Calculated properties

formula  symmetry  functional  remark  result
Sc3Ru2Cu  Cmmm  HSE06  doubtful: it includes the strain energy of another functional's geometry  formation energy -0.64 eV per atom
CsLuInF7  Amm2  r2SCAN  -  softest optical mode frequency at q = 0 (negative if unstable) 53.71 cm⁻¹; mean high-frequency relative permittivity 2.302; directionally averaged long-wavelength refractive index 1.517
Cs2Cd2SSe2  C2/m  r2SCAN  -  calculated bandgap 1.83 eV
TaNb3Se2  P4mm  r²SCAN+D3(BJ)  -  density of states N(E) averaged over approximately EF ± 0.4 eV 0.534 states/eV per atom; highest zone-center phonon frequency of the computed cell 253.9 cm⁻¹; ΔE_mix vs. P4/nmm Ta2Se and P4/nmm Nb2Se -20.74 meV/atom